Q: What does r²SCAN give for NiPd$_{3}$Zn$_{4}$ (#139)?
A: The plasma frequency is 6.63 eV, the root mean square (RMS) electron velocity on the Fermi surface is 8.35 ×10⁵ m/s, the resistivity–mean free path product (ρλ) is 9.87 ×10⁻¹⁶ Ω m², the smallest principal plasma frequency is 5.41 eV, the maximum plasma energy ħω_p is 7.16 eV and the ρλ product along the best axis is 8.11 ×10⁻¹⁶ Ω m².

Task: estimate the r²SCAN result for WCoP$_{2}$ (#194).
Answer: C$_{11}$ 373 GPa, C$_{12}$ 144 GPa, C$_{13}$ 151 GPa, C$_{33}$ 434 GPa and C$_{44}$ 166 GPa

Q: What does r2SCAN + SOC give for La$_{3}$NSe$_{3}$ (#12)?
A: The valence-band spin-splitting energy is 0.00 meV, the linear-in-k valence-band spin-splitting parameter is 0.00 eV Å, the conduction-band spin splitting Δ$_{c}$ is 0.00 meV and the k-linear conduction-band spin-splitting coefficient is 0.00 eV Å.

Task: estimate the r2SCAN+rVV10 result for the 119Sn Mössbauer spectrum of Rb$_{3}$Ca$_{2}$SnCl$_{9}$ (#164).
Answer: δ(Sn) relative to CaSnO$_{3}$ or SnO$_{2}$ 4.44 mm/s, nuclear quadrupole splitting of Sn 0.02 mm/s, electric field gradient (EFG) V$_{zz}$ at tin nuclei -0.199 ×10²¹ V/m² and electric field gradient asymmetry η at the tin nucleus 0.00

Q: What does r²SCAN give for Ba$_{10}$CuZn$_{4}$W$_{5}$O$_{30}$ (#12)?
A: The electron effective mass along [010] is 2.7 m_e.

Task: estimate the r²SCAN result for PdZn$_{2}$ (#63).
Answer: plasma frequency 7.00 eV, root mean square (RMS) electron velocity on the Fermi surface 10.7 ×10⁵ m/s, resistivity–mean free path product (ρλ) 11.0 ×10⁻¹⁶ Ω m², smallest principal plasma frequency 6.01 eV, maximum plasma energy ħω_p 8.02 eV and ρλ product along the best axis 8.51 ×10⁻¹⁶ Ω m²

Q: What does r2SCAN shifted to the HSE06 gap give for half-Heusler TbPtSb?
A: The direct contribution to the absorption coefficient at 589 nm is 24 per μm and the η$_{max}$ of an ideal 0.5 μm thick solar cell (direct transitions only) is 25.1 %.

Task: estimate the HSE result for Li₂CaMnCl₆ (R3, rhombohedral).
Answer: theoretical minimum direct band gap 6.14 eV

Task: estimate the r2SCAN+rVV10 result for CsAgCu$_{2}$S$_{2}$ (#12).
Answer: electric field gradient (EFG) V$_{zz}$ at copper nuclei -8.81 ×10²¹ V/m², electric field gradient asymmetry η at the copper nucleus 0.03, size of the Cu NMR quadrupolar coupling C$_{Q}$ 46.8 MHz, highest-frequency Cu NQR line 23.4 MHz, electric field gradient (EFG) V$_{zz}$ at sulfur nuclei 3.74 ×10²¹ V/m² and electric field gradient asymmetry η at the sulfur nucleus 0.22

Task: estimate the r2SCAN+rVV10 shifted to the HSE06 gap result for RbCrSe$_{2}$ (#166).
Answer: theoretical E$_{onset}$ − E$_{g}$ 0.48 eV, direct-transition absorption onset at α = 10 × 10⁴ cm⁻¹ 2.36 eV, direct contribution to the absorption coefficient at 589 nm 0.00 per μm and η$_{max}$ of an ideal 0.5 μm thick solar cell (direct transitions only) 14.5 %

Q: What does r2SCAN+rVV10 give for TlUCl$_{6}$ (#12)?
A: The size of the spin moment per uranium atom with spin-orbit interaction included is 1.00 μ_B.

Q: What does r²SCAN give for ScTi$_{2}$AlN (#123)?
A: The maximum ρλ over the transport axes is 13.4 ×10⁻¹⁶ Ω m².

Q: What does r²SCAN give for Pd2ZnIn (P4/mmm)?
A: The n(In 5p) per atom summed over filled states is 2.4 and the centre of gravity of the occupied In 5p states with respect to the Fermi energy is -3.87 eV.

Q: What does r²SCAN give for HfIn (#10)?
A: The CIELAB lightness L* is 76, the CIE a* is 1, the color parameter b* is 0.00 and the C*$_{ab}$ is 1.

Q: What does r2SCAN+U+rVV10 shifted to the HSE06 gap give for K$_{2}$MoI$_{2}$Cl$_{4}$ (#12)?
A: The refractive index n for 589 nm light polarised at 11° to the c axis is 2.08, the n (E ∥ b, λ = 589 nm) is 2.09 and the refractive index at 589 nm for light polarized at 44° to a is 2.20.

Task: estimate the r2SCAN+rVV10 result for SrAuNpTe$_{3}$ (#63).
Answer: formation energy per atom -1.26 eV per atom

Q: What does r²SCAN give for CePdCuGe$_{2}$ (#119)?
A: The formation energy per atom is -0.70 eV per atom.

Task: estimate the r2SCAN+rVV10 result for Rb$_{2}$Ca$_{2}$AsP (#99).
Answer: size of the As NMR quadrupolar coupling C$_{Q}$ 25.8 MHz, highest-frequency As NQR line 12.9 MHz, electric field gradient (EFG) V$_{zz}$ at phosphorus nuclei 1.26 ×10²¹ V/m² and electric field gradient asymmetry η at the phosphorus nucleus 0.00

Q: What does r²SCAN give for GdIrSi$_{3}$ (#107)?
A: The net magnetization is 0.00 μB per atom.

Q: What does r2SCAN+U+rVV10 give for Fe(NH$_{3}$)$_{2}$C$_{2}$O$_{4}$ (#15)?
A: The electron DOS effective mass is 8.5 m_e, the CB effective density of states at 300 K is 6.2e+20 per cm³, the energy offset of the next same-spin conduction band is 0.20 eV, the density-of-states mass m$_{d}$* for holes is 35 m_e, the 300 K effective density of valence-band states N$_{V}$ is 5.3e+21 per cm³ and the VB1–VB2 splitting in the spin channel of the VBM is 1.00 eV.

Q: What does r²SCAN give for Zr$_{2}$Ni$_{2}$Sb (#127)?
A: The volume per atom is 17.2 Å3/atom.

Task: estimate the r2SCAN+rVV10 result for CuMnP$_{2}$S$_{6}$ (#5).
Answer: C$_{46}$ -2.8 GPa

Task: estimate the r²SCAN result for Mg$_{4}$Pt$_{2}$GaAl (#187).
Answer: absorption cross section per unit volume of a small sphere in water from 400 to 700 nm 19 μm²/μm³ and absorption cross section per unit volume of a small sphere in water from 700 to 1350 nm 4.7 μm²/μm³

Task: estimate the r²SCAN result for Sc$_{4}$Ru$_{5}$Al (#123).
Answer: electric field gradient (EFG) V$_{zz}$ at aluminum nuclei -0.65 ×10²¹ V/m², electric field gradient asymmetry η at the aluminum nucleus 0.00, size of the Al NMR quadrupolar coupling C$_{Q}$ 2.32 MHz and highest-frequency Al NQR line 0.696 MHz

Q: What does r²SCAN give for Ti$_{2}$Ir$_{5}$Ge (#55)?
A: The electronic density of states N(E$_{F}$) with SO coupling is 0.38 per eV per atom.

Task: estimate the r²SCAN result for BaLa$_{2}$IrO$_{6}$(O$_{2}$) (#10).
Answer: net magnetization 0.00 μB per atom

Q: What does HSE give for NaTlAl2Cl8 (R-3)?
A: The theoretical energy band gap is 6.63 eV.

Q: What does r²SCAN give for baddeleyite-type NbON (P21/c)?
A: The K/G is 2.11, the compressional wave velocity is 8.19 km/s, the shear wave velocity is 4.42 km/s, the Debye velocity is 4.93 km/s, the Debye temperature is 666 K and the κ$_{L}$,min is 1.9 W m-1 K-1.

Q: What does r²SCAN give for ScNbCo$_{2}$ (#123)?
A: The real permittivity ε′ at 633 nm is 13 and the imaginary relative permittivity (2nk) at 633 nm is 22.

Q: What does r²SCAN give for Mn$_{2}$FeSi (#216)?
A: The C$_{11}$ is 207 GPa, the C$_{12}$ is 101 GPa and the C$_{44}$ is 153 GPa.

Q: What does r2SCAN+rVV10 give for C$_{7}$H$_{5}$F$_{2}$NO (#4)?
A: The C$_{44}$ is 7.7 GPa, the C$_{55}$ is 6.1 GPa, the C$_{66}$ is 9.0 GPa, the C$_{15}$ is 1.6 GPa, the C$_{25}$ is 1.5 GPa and the C$_{35}$ is 1.9 GPa.

Task: estimate the r²SCAN result for NdCoSi$_{3}$ (#107).
Answer: average partial charge on neodymium by Bader partitioning 1.53 e, average partial charge on cobalt by Bader partitioning -0.94 e and average partial charge on silicon by Bader partitioning -0.20 e